Computed values

PBE run on CaSrSn2O6 in P4/mmm, no. 123 finished: calculated smallest direct gap = 1.643 eV
PBE run on Rb2Pd3S4 in Fmmm, no. 69, same cell size and shape as Rb2Pt3S4 finished: calculated smallest direct gap = 1.247 eV
HSE06@PBE run on Mg2PbZn3Te6 in P3m1, no. 156 finished: calculated smallest direct gap = 2.034 eV
LAK run on InSc2AlO6 in R3, no. 146 finished: calculated smallest direct gap = 4.772 eV
PBEsol run on Ga3P2As in P3m1, no. 156, at 8 gigapascals finished: calculated smallest direct gap = 1.511 eV
LDA run on Sn3S2Se4 in C2/m, no. 12, C2/m-type order, 56% pairs of dissimilar atoms finished: calculated smallest direct gap = 0.668 eV
RPBE run on paraelectric LiNbO3 in R-3c, no. 167 finished: calculated smallest direct gap = 2.656 eV [measured: LiNbO3 (R3c): smallest direct gap = 4.0 eV (single crystal, 298 K, direct transition)]
WC run on Sc3Ga2AlN6 in P3m1, no. 156, -1.5% equibiaxial strain in (0001) finished: calculated smallest direct gap = 2.650 eV